First-principles data

[DFT (r2SCAN)] SrNiGe₃ in I4mm: computed band-gap energy = 0.00 eV
[hybrid DFT (HSE06)] (11-20)-oriented YAgAl₄Ge₂ surface in R-3m, 4.2 Å thick layer: density of electronic states g(E) within roughly 0.2 eV on either side of the Fermi level = 0.414 states/eV per atom
[DFT-LDA] V4CrMn in P4/mmm (remark: doubtful: it includes the strain energy of another functional's geometry): ΔH_f = -0.15 eV/atom
[DFT (r2SCAN)] BaCaCuO3 in C2/m: a-axis lattice constant = 12.96 Å, lattice constant b = 3.923 Å, c lattice constant = 7.145 Å, crystal density = 5.483 g/cm^3, average nearest-neighbor distance ⟨d_NN⟩ = 2.113 Å, conventional-cell β = 105.5 °